Simulation summary

When In3S (space group R-3m) is calculated with r2SCAN+rVV10, the B0 is 45 GPa.

We ran r2SCAN meta-GGA on Nb4CrSi3 (space group I4/mcm) and found that its rigidity modulus is 114 GPa and its E is 284 GPa.

We ran r2SCAN+U on HfV3O9 (space group Cc) (remark: the magnetic order is undecided) and found that its net magnetic moment μ is 0.08 μB per atom.

We ran r2SCAN meta-GGA on the (121) surface of Pd6Au5Ge (space group Immm) and found that its work function is 4.93 eV.

We ran r2SCAN meta-GGA on Co8Zn (space group I4/mmm) and found that its B0 is 197 GPa.

We ran r2SCAN+U+rVV10 on sigma-Ni2P2O7 (space group P21/c) and found that its E_f is -2.08 eV per atom.

We ran r2SCAN meta-GGA on CaSc2H7 (space group I4/mmm) and found that its E_f is -0.66 eV per atom.

When Zr4CN3 (space group R-3m) is calculated with r2SCAN meta-GGA, the volume is 12.3 A^3/atom.

We ran r2SCAN meta-GGA on Y2OsGa3 (space group P6_3/mmc) and found that its B0 is 115 GPa.

We ran r2SCAN meta-GGA on Ti8Nb2Os (space group C2/m) and found that its calculated density is 6.79 g/cm3, its E_compound − E_competing phases is 30 meV atom⁻¹, its E_coh per atom is 5.44 eV per atom and its DOS at EF is 1.09 per eV per atom.

When SiH (space group P-3m1) is calculated with diffusion Monte Carlo on cohesion (with LDA's fixed nodes), the E_coh (DMC) is 3.48 eV per atom.

We ran r2SCAN+rVV10 on Ra5Bi2O2 (space group P4/mmm) and found that its B0 is 37 GPa.

We ran r2SCAN+rVV10 on the (010) surface of CuAlTeSe (space group Cc) and found that its VBM depth below vacuum is 5.37 eV.

We ran r2SCAN meta-GGA on Cu2HgSiTe2S2 (space group C2) and found that its calculated density is 6.02 g/cm3, its E_compound − E_competing phases is 77 meV atom⁻¹ and its E_coh per atom is 3.20 eV per atom.

When zincblende aluminium antimonide is calculated with a learned potential, quasi-harmonic to first order, on a structure that the potential relaxed and DFT didn't, the average linear thermal expansion coefficient at 300 K (machine-learning potential) is 4.3 ppm/K, the MLIP-predicted mean CLTE, 300 K to 1000 K is 4.9 ppm/K, the MLIP-predicted mode-averaged Gruneisen parameter at T = 300 K is 0.58, the thermal pressure coefficient at 300 K from a machine-learning potential is 0.75 MPa/K, the axial thermal expansivity along a at T = 300 K using a machine-learned force field is 4.3 ppm/K and the b-axis CTE at 300 K (ML potential) is 4.3 ppm/K. When it is measured, the linear thermal expansion coefficient is 4.25 10⁻⁶/K (polycrystal, 297 K), the Grüneisen parameter is 0.6 (high-temperature value, thermal expansion) and the linear thermal expansion coefficient is 4.2 10⁻⁶/K (sphalerite, 300 K).

When the (111) surface of AuGa2 (space group Fm-3m) is calculated with r2SCAN meta-GGA, the surface energy σ is 0.75 J m-2.

When the (010) surface of GdFeAl4 (space group P21/m) is calculated with r2SCAN meta-GGA, the work function is 3.63 eV.

We ran r2SCAN meta-GGA on Ta3SiC (space group Pnma) and found that its volume is 14.3 A^3/atom.

When CdSnSb2 (space group I-42d) is calculated with r2SCAN meta-GGA, the volume is 35.0 A^3/atom.

We ran r2SCAN meta-GGA on tau1-Fe3Al3Si2 and found that its net magnetic moment μ is 0.00 μB per atom.

When CdCr2Se3S (space group Imm2) is calculated with HSE06 hybrid DFT, the calculated E_gap is 1.32 eV.

We ran r2SCAN meta-GGA on cubic double perovskite barium magnesium tungstate and found that its net magnetic moment μ is 0.00 μB per atom.

We ran derived from the RPA on formation and cohesion (on r2SCAN's orbitals) on delafossite CuAlO2 (space group R-3m) and found that its RPA formation energy per O atom is -4.75 eV.

When Li2PdCl4 (space group Cmce) is calculated with r2SCAN meta-GGA, the net magnetic moment μ is 0.00 μB per atom.